First-principles data

When 10^19.55 cm⁻³ Be-doped BAs from growth at 880 °C and anion share 0.2 is calculated with HSE (25% exact exchange, 33% in cubic BN) defect energies in mass action, the log10 of the free hole concentration p in cm⁻³ is 19.55 and the supersaturation of the dopant is 0.257 eV.